NiZr2 [I4/mcm] (+2.4% uniaxial strain along [100]) was studied in r²SCAN, where its resistivity ρ at 300 K equals 87.3 μΩ cm. Within r²SCAN, NbSiC2 [P-4m2] is found to have an enthalpy of formation of -0.03 eV atom⁻¹.